Simulation summary

Q: What does r2SCAN with HSE06 band edges + a polaron self-interaction correction give for a Hf dopant on a Pb site in ordered PbZr0.5Ti0.5O3 in R3m (Wyckoff site 3a, coordination number 9 with O ligands, mean distance 2.77 Å, optimal growth conditions for this dopant, elemental-referenced chemical potentials -6.42 eV (Hf) and 0 eV (Pb)) (remark: a lower state may be missing; not checked against measurements)?
A: The E_form at the VBM (q = +1) is 1.04 eV.

Task: estimate the hybrid DFT (HSE06) result for a B dopant on an O site in ordered Hf0.5Zr0.5O2 in P-1 (ordered alloy, host site 2i (neighbors: 1 × Hf, 2 × Zr, 1 × O, ⟨d⟩ = 2.20 Å), μ_i = μ_i(pure element)) (remark: not checked against measurements).
Answer: E_form at the VBM (q = +3) -3.06 eV, E_form at the VBM (q = +1) 4.31 eV, E_form at the VBM (q = -1) 13.43 eV and E_form at the VBM (q = -3) 22.86 eV

Task: estimate the r2SCAN+rVV10 with HSE06 band edges result for a Cu interstitial defect in 1T-hafnium disulphide (dopant-favourable growth limit, μ_Cu − μ_Cu(elemental) = 0 eV) (remark: a lower state may be missing; not checked against measurements).
Answer: E_form at the VBM (q = +1) -1.18 eV and defect formation energy E^f for a mid-gap Fermi level -0.26 eV

Q: What does r2SCAN with HSE06 band edges give for a H interstitial defect in m-zirconium oxide (dopant-favourable growth limit, μ_H − μ_H(elemental) = -0.71 eV) (remark: a lower state may be missing; not checked against measurements)?
A: The E_form at the VBM (q = +1) is -1.94 eV, the E_form at the VBM (q = -1) is 5.88 eV and the defect formation energy E^f for a mid-gap Fermi level is 0.66 eV.

Q: What does r2SCAN with HSE06 band edges give for a Sb dopant on a B site in c-boron arsenide (growth conditions chosen to minimise the dopant's formation energy, chemical potentials of 0 eV (Sb) and -0.24 eV (B) referenced to the elements) (remark: not converged with the cell's size; not checked against measurements)?
A: The E_form at the VBM (q = +1) is 4.37 eV and the E_form at the VBM (q = 0) is 5.78 eV.

Task: estimate the r2SCAN with HSE06 band edges result for a H dopant on an O site in ordered inverse spinel zinc orthostannate in P4122 (lattice site 8d, neighbors Zn ×3 and Sn ×1 at avg. 2.04 Å, best-case growth for incorporation, element-referenced chemical potentials H: -0.71 eV, O: -2.81 eV) (remark: not checked against measurements).
Answer: E_form at the VBM (q = +1) -1.11 eV and defect formation energy E^f for a mid-gap Fermi level 0.53 eV

Q: What does r2SCAN with HSE06 band edges give for Nb on Ta's site in Ta3N5 in Cmcm (on the 8f site with 6 N neighbours at a mean 2.09 Å, with chemical potentials relative to the elements of -1.68 eV for Nb and -1.68 eV for Ta) (remark: a lower state may be missing; not checked against measurements)?
A: The E_form at the VBM (q = 0) is 0.53 eV and the defect formation energy E^f for a mid-gap Fermi level is 0.53 eV.

Q: What does r2SCAN with HSE06 band edges give for an Ar interstitial defect in ferroelectric lithium tantalate (dopant-favourable growth limit, μ_Ar − μ_Ar(elemental) = 0 eV) (remark: a lower state may be missing; the guest may have taken a host atom's site; not checked against measurements)?
A: The E_form at the VBM (q = +3) is 0.04 eV, the E_form at the VBM (q = +2) is 1.46 eV, the E_form at the VBM (q = 0) is 4.83 eV and the defect formation energy E^f for a mid-gap Fermi level is 4.83 eV.

Task: estimate the r2SCAN with HSE06 band edges result for a Sr dopant on a Ti site in rutile (titania) (growth conditions chosen to minimise the dopant's formation energy, chemical potentials of -6.2 eV (Sr) and -7.76 eV (Ti) referenced to the elements) (remark: not converged with the cell's size; not checked against measurements).
Answer: E_form at the VBM (q = 0) 6.38 eV, E_form at the VBM (q = -2) 6.76 eV and defect formation energy E^f for a mid-gap Fermi level 3.38 eV

Task: estimate the hybrid DFT (HSE06) result for a W interstitial defect in ZnTe (zinc telluride) (using elemental reference phases for the atomic chemical potentials) (remark: a lower state may be missing; a hybrid suits this metal reservoir poorly; not checked against measurements).
Answer: E_form at the VBM (q = -2) 10.17 eV

Task: estimate the r2SCAN with HSE06 band edges result for a C interstitial defect in AlN (aluminum nitride) (dopant-favourable growth limit, μ_C − μ_C(elemental) = 0 eV) (remark: a lower state may be missing; not checked against measurements).
Answer: E_form at the VBM (q = +2) 1.83 eV, E_form at the VBM (q = +1) 3.88 eV, E_form at the VBM (q = 0) 6.75 eV, E_form at the VBM (q = -1) 10.62 eV, E_form at the VBM (q = -2) 15.02 eV and defect formation energy E^f for a mid-gap Fermi level 6.68 eV

Q: What does r2SCAN with HSE06 band edges give for an Ar interstitial defect in B-tantalum(V) oxide (dopant-favourable growth limit, μ_Ar − μ_Ar(elemental) = 0 eV) (remark: a lower state may be missing; not checked against measurements)?
A: The E_form at the VBM (q = +2) is 1.75 eV, the E_form at the VBM (q = +1) is 3.57 eV, the E_form at the VBM (q = 0) is 4.93 eV and the defect formation energy E^f for a mid-gap Fermi level is 4.93 eV.

Q: What does r2SCAN+rVV10 with HSE06 band edges give for N on S's site in wurtzite CdS in P63mc (in the growth that favours it most, with chemical potentials relative to the elements of -1.03 eV for N and -1.57 eV for S) (remark: not checked against measurements)?
A: The E_form at the VBM (q = +3) is 3.00 eV, the E_form at the VBM (q = +2) is 3.06 eV, the E_form at the VBM (q = 0) is 3.57 eV, the E_form at the VBM (q = -1) is 4.21 eV and the defect formation energy E^f for a mid-gap Fermi level is 3.10 eV.

Q: What does r2SCAN with HSE06 band edges give for an As interstitial defect in tetragonal germanium oxide (dopant-favourable growth limit, μ_As − μ_As(elemental) = 0 eV) (remark: a lower state may be missing; the guest may have taken a host atom's site; an unsure finite-size correction; not checked against measurements)?
A: The E_form at the VBM (q = +5) is -4.27 eV.

Q: What does r2SCAN+rVV10 with HSE06 band edges give for a Mg interstitial defect in 2H-tungsten disulphide in P63/mmc (dopant-favourable growth limit, μ_Mg − μ_Mg(elemental) = -2.03 eV) (remark: a lower state may be missing; not checked against measurements)?
A: The E_form at the VBM (q = +2) is 0.87 eV, the E_form at the VBM (q = +1) is 2.11 eV, the E_form at the VBM (q = 0) is 3.58 eV and the defect formation energy E^f for a mid-gap Fermi level is 2.45 eV.

Q: What does r2SCAN with HSE06 band edges give for an As dopant on a P site in GaP (gallium(III) phosphide) (growth conditions chosen to minimise the dopant's formation energy, chemical potentials of -0.9 eV (As) and -1.05 eV (P) referenced to the elements) (remark: not checked against measurements)?
A: The E_form at the VBM (q = 0) is 0.06 eV and the defect formation energy E^f for a mid-gap Fermi level is 0.06 eV.